First-principles data

α-cristobalite SiO2(101) slab bearing 4.9 single silanols (≡Si-OH) per square nanometer of surface, band of the O-H stretch of hydrogen-bonded OH bonded to Si (one mode per cell) at the reacting site after the step Hf-O-H* + Ti(OMe)4 → Hf-O-Ti(OMe)3* + MeOH (earlier: HfCl4 binds at O-H and loses Cl as HCl, then H2O replaces the grafted group's Cl with OH, releasing HCl (three times)), cell area 1.6 nm²
functional: rev-vdW-DF2
remark: not checked against measurements; the product may have lower forms
out-of-plane IR intensity per cell: 360 km/mol